DFT results

Within r2SCAN-L, neutral H at an interstitial site in hexagonal Mg₅Zn₃ (P6₃/mcm) (32-atom simulation cell, with respect to the elemental phases) (remark: doubtful: it includes the strain energy of another functional's geometry) is found to have a ΔEf of 0.25 eV.

A neutral Zn vacancy in hexagonal LaAg₃Zn₂ (P6/mmm) (36-atom simulation cell, with respect to the elemental phases) was studied in optPBE-vdW (remark: doubtful: it includes the strain energy of another functional's geometry), where its ΔEf equals 0.77 eV.

Within HSE06, a neutral Sn vacancy (site 1 of 2) in AgSn2Sb3 (Cc) (36-atom cell, from the pure elements) (remark: doubtful: it includes the strain energy of another functional's geometry) is found to have a ΔEf of 1.00 eV.

A neutral Ar interstitial in SrPt5 (P6/mmm) (36-atom cell, Sr-rich) was studied in PBEsol, where its ΔEf equals 3.92 eV.

A neutral Ag vacancy in Sc4Pt2PdAg (R-3m) (32-atom cell, from the pure elements) was studied in HSE06 (remark: doubtful: it includes the strain energy of another functional's geometry), where its ΔEf equals 0.42 eV.

A neutral Nb vacancy (site 2 of 3) in monoclinic Ti₄Nb₃ (P2₁/m) (28-site supercell, μ_Nb at the Nb-rich limit) was studied in r2SCAN, where its ΔEf equals 2.00 eV.

A neutral Ge-on-Ga antisite defect (site 3 of 3) in tetragonal Sr₂Zn₃Ga₄Ge (P4̄m2) (30-atom simulation cell, with respect to the elemental phases) was studied in HSE06 (remark: doubtful: it includes the strain energy of another functional's geometry), where its ΔEf equals 0.15 eV.

Within HSE06, neutral interstitial Cu in tetragonal SrPtCuAs₂ (P4/nmm) (30-atom simulation cell, with respect to the elemental phases) (remark: doubtful: it includes the strain energy of another functional's geometry) is found to have a ΔEf of 1.60 eV.

Within PBEsol, a neutral Ag vacancy in tetragonal SrAg₂Te₂ (I4/mmm) (25-atom simulation cell, with respect to the elemental phases) is found to have a ΔEf of 0.42 eV.

Neutral interstitial Fe in tetragonal Zr₂FePtSb₂ (I4̄2d) (24-atom simulation cell, with respect to the elemental phases) was studied in r2SCAN (remark: doubtful), where its ΔEf equals 1.99 eV.

A neutral Mg-on-Sc antisite in MgSc2Sn (P4/mmm) (32-atom cell, from the pure elements) was studied in PBEsol, where its ΔEf equals 0.39 eV.

Within r2SCAN, a neutral Ti vacancy (site 2 of 2) in Ti3TaNb2Ru6 (P-3m1) (36-atom cell, from the pure elements) is found to have a ΔEf of 1.79 eV.

A neutral Si vacancy in tetragonal LuCu₂Si₂ (I4/mmm) (25-atom simulation cell, with respect to the elemental phases) was studied in r2SCAN+D3(BJ)-ATM, where its ΔEf equals 2.23 eV.

A neutral Ge vacancy (site 1 of 2) in tetragonal Si₄CGe₃ (P4̄m2) (64-atom simulation cell, with respect to the elemental phases) was studied in optB88-vdW (remark: doubtful: it includes the strain energy of another functional's geometry), where its ΔEf equals 1.01 eV.

A neutral Cu-on-Ge antisite defect (site 1 of 2) in orthorhombic Ba₂CuGe₃ (Fmmm) (24-atom simulation cell, with respect to the elemental phases) was studied in PET-OMAD-S (machine-learned potential), where its ΔEf equals 1.45 eV.

A neutral Mg vacancy in hexagonal Mg₃In (P6₃/mmc) (24-site supercell, μ_In at the In-rich limit) was studied in PBEsol, where its ΔEf equals 0.47 eV.